crystal & case & functional & remark & shortest bond length F-Zn [Å] & longest bond length F-Zn [Å] \\
\hline
fluorinated wurtzite ZnO(10-10), with 11.9 F per nm² & surface F atom (bonded to 3 Zn; 3.2 Å below the adsorbate-free surface's top heavy atom) beside reacted HCOOH (split into CHO2 (on Zn) and H (on O)), coverage 0.75 per nm² & r2SCAN+rVV10 & the surface is metastable, as it has a lower form; other products may be lower & 1.96 & 2.14 \\